{"compound": "Ba2HgSbBi", "space_group": "Cmc21", "system": "+1.5% biaxial strain in the (001) plane", "method": "GGA-PBEsol", "V/N [Å3/atom]": 37.5}
{"compound": "GaB4NP4", "space_group": "R3m", "method": "SCAN+rVV10", "V/N [Å3/atom]": 11.8}
{"compound": "KAsN2", "space_group": "Fd-3m", "method": "PET-OMAD-S (machine-learned potential)", "V/N [Å3/atom]": 16.9}
{"compound": "Zn3CdHfO6", "space_group": "R3m", "method": "GGA-PBEsol", "V/N [Å3/atom]": 13.1}
{"compound": "PdAuSn2", "space_group": "P-3m1", "system": "at 2 GPa", "method": "r²SCAN", "V/N [Å3/atom]": 21.0}
{"compound": "In4GaAsSb4", "space_group": "Imm2", "system": "-0.8% biaxial strain in the (001) plane", "method": "SOGGA", "V/N [Å3/atom]": 31.5}
{"compound": "InB4P3Sb2", "space_group": "R3m", "method": "vdW-DF2", "V/N [Å3/atom]": 18.1}
{"compound": "CdMgSeTe", "space_group": "R3m", "method": "r²SCAN+rVV10", "V/N [Å3/atom]": 30.4}
{"compound": "Mg2CdZnS4", "space_group": "P3m1", "system": "+2.4% biaxial strain in the (0001) plane", "method": "GGA-PBEsol", "V/N [Å3/atom]": 22.8}
{"compound": "EuPd5", "space_group": "P6/mmm", "method": "PET-OMat-S (machine-learned potential)", "V/N [Å3/atom]": 18.7}
{"compound": "Ti2IrCo", "space_group": "R-3m", "method": "r²SCAN", "V/N [Å3/atom]": 14.2}
{"compound": "ZrMoSe2Te2", "space_group": "P-3m1", "method": "rev-vdW-DF2", "V/N [Å3/atom]": 24.8}
{"compound": "HfTa2AlC4", "space_group": "P1", "system": "P1 order with 58% unlike pairs", "method": "PET-MAD-S 1.6 (machine-learned potential)", "V/N [Å3/atom]": 11.1}
{"compound": "CsTlTcFCl5", "space_group": "P42mc", "method": "SevenNet-l3i5 (machine-learned potential)", "V/N [Å3/atom]": 30.1}
{"compound": "MnPd3Zn4", "space_group": "P4/mmm", "method": "GGA-PBEsol", "V/N [Å3/atom]": 13.5}
{"compound": "CoCuAl2", "space_group": "Cmme", "method": "HSEsol+SOC", "V/N [Å3/atom]": 11.9}
{"compound": "VMn2GaO6", "space_group": "R3", "system": "-0.8% biaxial strain in the (0001) plane", "method": "GGA-PBEsol", "V/N [Å3/atom]": 9.9}
{"compound": "MgMnCu4Zn2", "space_group": "P4/mmm", "method": "r²SCAN", "V/N [Å3/atom]": 13.2}
{"compound": "HfZr3Sb2P2", "space_group": "P3m1", "method": "HSE", "V/N [Å3/atom]": 20.8}
{"compound": "BaAs3", "space_group": "C2/m", "system": "+1% uniaxial strain along [001]", "method": "r²SCAN", "V/N [Å3/atom]": 28.2}
{"compound": "ScPt2Cd", "space_group": "P4/mmm", "method": "GGA-PBEsol", "V/N [Å3/atom]": 17.0}
{"compound": "VCo4Ga3", "space_group": "P4/mmm", "method": "GGA-PBEsol", "V/N [Å3/atom]": 11.5}
{"compound": "TiHf2NbO8", "space_group": "Cm", "system": "-1.2% uniaxial strain along [001]", "method": "r²SCAN", "V/N [Å3/atom]": 13.0}
{"compound": "ScGaAl2N4", "space_group": "P1", "method": "r²SCAN", "V/N [Å3/atom]": 11.6}